First-principles data

Calculations on La₂IrO₅ [I4/m, #87] (at 2.5 GPa) with r²SCAN yield a relative volume variation of -1.742 %.
With r²SCAN, we obtain for ScCr₄C₄ [I4/m, #87] (at 4 GPa) a relative volume variation of -1.760 %.
With r²SCAN, we obtain for β-dichromium nitride [P3̄1m, #162] (at 12 GPa) a relative volume variation of -3.456 %.
Calculations on Zr2S [P63/mmc] (at 5 GPa) with r²SCAN yield a relative volume variation of -3.684 %.